DFT results

Q: What does DFT (r2SCAN) give for SrAg2SiSeS3 (space group P1) (remark: signs depend on the cell's orientation)?
A: The piezoelectric strain coefficient (d21) is 4.1 pC/N, the piezoelectric strain coefficient (d22) is -1.0 pC/N, the piezoelectric strain coefficient (d23) is -4.0 pC/N, the piezoelectric strain coefficient (d24) is -9.3 pC/N, the piezoelectric strain coefficient (d25) is 7.9 pC/N and the piezoelectric strain coefficient (d26) is -1.7 pC/N.

Task: estimate the DFT (r2SCAN) result for IrSSi (space group P21, monoclinic) (remark: signs depend on the cell's orientation).
Answer: piezoelectric strain coefficient (d14) -0.5 pC/N, piezoelectric strain coefficient (d16) -1.2 pC/N, piezoelectric strain coefficient (d21) -0.1 pC/N, piezoelectric strain coefficient (d22) -0.5 pC/N, piezoelectric strain coefficient (d23) 0.1 pC/N and piezoelectric strain coefficient (d25) 1.0 pC/N

Task: estimate the DFT (r2SCAN) result for gamma-eucryptite (AlLiO4Si) (space group Pc, monoclinic) (remark: signs depend on the cell's orientation).
Answer: piezoelectric strain coefficient (d31) -1.5 pC/N, piezoelectric strain coefficient (d32) -0.6 pC/N, piezoelectric strain coefficient (d33) 1.3 pC/N and piezoelectric strain coefficient (d35) -0.3 pC/N

Q: What does DFT (r2SCAN) give for berlinite-type gallium phosphate (remark: signs depend on the cell's orientation)?
A: The piezoelectric strain coefficient (d11) is 4.9 pC/N and the piezoelectric strain coefficient (d14) is 1.8 pC/N.
In experiments on it, the piezoelectric coefficient d14 is 1.9 pC/N (α, single crystal, 298 K).